Task: estimate the PET-OMAD-S (machine-learned potential) result for Mg6HgO7 (space group Immm) (remark: without LO-TO splitting).
Answer: top optical phonon 617 cm⁻¹

Q: What does DFT (PBEsol) give for BSiGeP (space group Cc)?
A: The hole mass (harmonic mean over directions) is 0.264 m_e, the shear modulus (Hill average) is 88.94 GPa, the Young's modulus (Hill average) is 212.2 GPa, the highest zone-centre vibration of the computed cell is 755.3 cm⁻¹, the energy of mixing from BSi2P and BGe2P in the I-42d structure is 0.902 meV/atom and the Poisson's ratio (Hill average) is 0.193.